DFT results

We ran WC on Sc<sub>2</sub>MoAl<sub>2</sub>Ga [C2/m, #12] and found that its electronic DOS in a window of about ±0.2 eV centered on the Fermi energy is 0.778 states/eV per atom.

We ran EAM (force field) on PtPd3 [Cmmm] and found that its mean atomic volume is 14.6 Å³ per atom.

When TiFePt<sub>2</sub> [Fmmm, #69] is calculated with HISS, the electronic DOS in a window of about ±0.4 eV centered on the Fermi energy is 0.290 states/eV per atom, the spin polarization near E<sub>F</sub> is -6.13 % and the maximum spin magnetic moment on a single atom is 3.490 μ_B.

We ran PET-OMat-S (machine-learned potential) on GaAl3P3Sb [R3m] and found that its Hill-averaged shear modulus G<sub>H</sub> is 38.68 GPa, its modulus of elasticity (Hill average) is 97.69 GPa, its single-crystal elastic constant C11 is 126.8 GPa, its single-crystal elastic constant C12 is 42.76 GPa, its single-crystal elastic constant C13 is 36.35 GPa and its single-crystal elastic constant C33 is 133.4 GPa.

We ran BLYP on Mg<sub>3</sub>SeO<sub>2</sub> [Cmc2<sub>1</sub>, #36] and found that its mean atomic volume is 16.3 Å³ per atom.

When BaAgSn<sub>3</sub> [I4mm, #107] is calculated with r2SCAN, the lowest optical-branch frequency at the BZ center (negative for an imaginary mode) is 53.18 1/cm.

When BaTa<sub>2</sub>F<sub>6</sub> [P-31m, #162] is calculated with PBEsol, the mean atomic volume is 14.7 Å³ per atom.

When InGaPSb [Pmm2] is calculated with PBEsol (remark: without LO-TO splitting), the top zone-centre optical mode is 299 1/cm.

We ran HSE06 on Pt5AlSn [P4/mmm] (remark: without LO-TO splitting) and found that its top zone-centre optical mode is 226 1/cm.

When SrBrCl [F-43m, #216] is calculated with SCAN0 (remark: doubtful: it includes the strain energy of another functional's geometry), the mixing energy relative to SrCl<sub>2</sub> and SrBr<sub>2</sub> in the Fm-3m structure is 16.89 meV per atom.

We ran PBEsol on Li<sub>4</sub>BaAs<sub>2</sub> [R-3m, #166] (remark: doubtful) and found that its average high-frequency dielectric constant is 9.214, its mean κ<sub>lat</sub> (T = 300 K) is 2.852 W/mK, its lattice thermal conductivity perpendicular to the c axis at 300 K is 3.191 W/mK, its lattice thermal conductivity parallel to c (300 K) is 2.172 W/mK, its average κ<sub>L</sub> at 300 K (isotopically pure) is 2.876 W/mK and its direction-averaged n(0) is 3.035.

We ran optPBE-vdW on BaTeBr [Immm, #71] (remark: without LO-TO splitting) and found that its top zone-centre optical mode is 168 1/cm.